DFT results

At the r2SCAN+rVV10 level, the etch step (*O)2Si(OH)2 + HCl(g) + H2O(g) → (*O)2SiCl(OH) + H2O(g) + H2O(g) (HCl replacing OH, with H2O as the proton's relay) on hydroxylated α-quartz SiO$_2$(0001) surface with a geminal silanol density of 9.7 OH/nm² (1.44 nm² surface cell) (remark: not checked against measurements; a proton is already shared or passed in the adsorbed state) shows a ΔE$_{co}$-ads of the two molecules prior to reaction (negative means binding) of -0.99 eV. According to HSE06-D3(BJ)//r2SCAN+rVV10, the etch step (*NH)2(*O)Si(OH) + HF(g) + HF(g) → (*NH)2SiF(OH) + *OH + HF(g) (HF breaking the Si-O back bond, with a second HF as the proton's relay) on amorphous Si$_2$N$_2$O with 1.7 × 10¹⁴ NH$_2$/cm², 3.4 × 10¹⁴ OH/cm² and 3.4 × 10¹⁴ NH/cm² (Si center, neighbors before reaction O (1.62 Å), O (1.66 Å), N (1.70 Å) and N (1.73 Å), scission of the 1.66 Å bond, 1.18 nm² cell) (remark: not checked against measurements; one patch of a glass that a learned potential made; one site of one small amorphous model; the surface is metastable, as it has a lower form) has a pre-reaction coadsorption energy of the two molecules (negative values indicate binding) of -1.61 eV and a reaction energy E$_{rxn}$ (separated reactants to separated products, best of the sites sampled) of -0.77 eV. According to HSE06-D3(BJ)//r2SCAN+rVV10 with a ωB97M-V cluster correction, the etch step (*Ge)SiH2F + HF(g) + H2O(g) → *GeH + H2O(g) + SiH2F2(g) (HF breaking the last Si-Ge back bond, with H2O as the proton's relay) on slab of Ge(111) whose top-layer atoms are each capped with one H (1.25 nm² surface cell) (remark: not checked against measurements) has a pre-reaction coadsorption energy of the two molecules (negative values indicate binding) of -0.71 eV, a reaction energy ΔE$_r$ (free reactants → free products) of -1.14 eV, a final-state energy relative to the separated reactants (products still adsorbed) of -1.61 eV and a ΔE$_{des}$ for removal of both gas-phase products of 0.47 eV. According to RPBE//r2SCAN+rVV10, the etch step (*N)2(*NH)SiCl + HF(g) + H2O(g) → (*N)2SiClF···*NH2 + H2O(g) (HF adding across the Si-N back bond (to *NH), with H2O as the proton's relay) on β-Si$_3$N$_4$(0001) with surface group densities of 6.0 nm⁻² for NH$_2$ and 6.0 nm⁻² for NH (1.50 nm² surface cell) (remark: not checked against measurements) has a pre-reaction coadsorption energy of the two molecules (negative values indicate binding) of -0.62 eV, a reaction energy E$_{rxn}$ (separated reactants to separated products, best of the sites sampled) of 0.72 eV and a final-state energy relative to the separated reactants (products still adsorbed) of 1.03 eV.